DFT results

DD-PBE0 on HSE06 geometries run on α-aluminum(III) oxide (space group R-3c, No. 167), Tc_Al defect, charge -1, spin 1/2, about C3 symmetry, nucleus: Al with 6 O at 1.85 to 2.00 Å, 3.54 Å from the atom with the most spin, mean of 3 alike finished: ²⁷Al nuclear quadrupole coupling constant (NQCC) = -6.07 MHz, integrated spin magnetization in the atom's Voronoi volume = 0.001 electrons
ωB97M-V//ωB97X-D3(BJ) run on dissociative electron attachment to gas-phase LaCl3(THF) yielding Cl⁻ and LaCl2(THF), thf: tetrahydrofuran (remark: not checked against measurements) finished: thermochemical onset at 0 K = 2.12 eV
DD-RSH-CAM run on rutile magnesium difluoride, C_Mg defect finished: d_min(C–F), q = +2 = 1.27 angstrom, off-center displacement of C (charge state +2) = 0.54 angstrom, d_min(C–F), q = +1 = 1.30 angstrom, off-center displacement of C (charge state +1) = 0.57 angstrom, d_min(C–F), q = 0 = 1.44 angstrom, off-center displacement of C (charge state 0) = 0.62 angstrom
detailed balance with unit sticking on rev-vdW-DF2 run on C2H4 adsorbed on Al-terminated D023-ZrAl3(110) (remark: this method missed its lab check on binding energies) finished: log10 k_des(200 °C) in s⁻¹ = 6.1, log10 k_des(300 °C) in s⁻¹ = 7.9, log10 k_des(400 °C) in s⁻¹ = 9.1
r²SCAN ΔSCF on r²SCAN+rVV10 geometries run on amorphous Si3N4 surface with F and NH densities of 4.3 and 4.3 nm⁻², respectively, C atom (in C2H3O2; bonded to 2 O and C) of reacted acetic acid (split into C2H3O2 (on Si) and H (on N)), coverage 0.86 per nm² (remark: its lab check passed, but had no case like this; one small patch, and a learned potential made the glass; the surface is metastable, as it has a lower form; other products may be lower; less sure, as electrons probably drifted into a level that the hole pulls down) finished: EB(C 1s) (adsorbate-free surface E_vac = 0, calibrated to one experimental line) = 294.00 eV
PBEsol ΔSCF on HSE06 geometries run on SiO2 on Si(110), O atom (bonded to 1 Si at 1.60 Å and 1 P at 1.61 Å with an angle of 146°; bonded to the added P; 2.9 Å into the amorphous SiO2 from the interface) at a Si dangling bond (backed by three O) with P in place of the Si (charge 0; 4.3 Å into the amorphous SiO2 from the interface) in a stack (remark: atoms' shifts narrowly missed their lab check; one small model of the interface) finished: O 1s binding energy shift with respect to the same atom without the defect = 0.01 eV, O 1s core-level shift in the initial-state approximation, with respect to the same atom in the absence of the defect = 0.24 eV, final-state relaxation contribution to the O 1s BE shift vs. the same atom with no defect = -0.23 eV
LAK on r²SCAN geometries run on amorphous In-Ga-Zn-O (In:Ga:Zn = 1:1:2), O atom (of a hydroxyl; neighbours Zn at 1.96 Å (which has 4 O), Zn at 2.00 Å (5 O), In at 2.29 Å (6 O); H at 1.020 Å; 1.02 Å from the defect) at interstitial H (charge +1; as a hydroxyl; nearest metals Zn at 2.4 Å, Zn at 2.4 Å, Zn at 2.5 Å, In at 2.7 Å and Zn at 2.8 Å) (remark: such values missed their lab check; a learned potential made the glass; includes a lasting rearrangement of the glass) finished: electric quadrupole coupling constant C_Q of the O-17 nucleus = -3.74 MHz, quadrupole asymmetry parameter η = 0.63
DFT-PBEsol run on α-cristobalite SiO2(101) with a single-silanol density of 4.9 nm⁻², band of the antisymmetric Si-O stretch of O bonded to two Si (one mode per cell) at the reacting site before the step O-SiMe3* + InMe3 → O-InMe2* + SiMe4 (earlier: SiMe3(NMe2) binds at O-H and loses NMe2 as HNMe2), 1.6 nm² cell finished: average length of the bonds undergoing the stretching vibration = 1.637 angstrom